{"compound": "LuNaO2", "space_group": "R3m, rhombohedral", "method": "B3PW91", "theoretical direct band gap [eV]": 5.526}
{"compound": "OsSi4P4", "space_group": "P1", "method": "HSE06", "theoretical direct band gap [eV]": 2.596}
{"compound": "Sc2H2IBr3", "space_group": "P3m1, trigonal", "method": "LDA", "theoretical direct band gap [eV]": 2.194}
{"compound": "HgSb2Se2Cl2", "space_group": "C2/m, monoclinic", "system": "+2.4% biaxial strain in the (001) plane, other dimensions held", "method": "HSE06", "theoretical direct band gap [eV]": 1.630}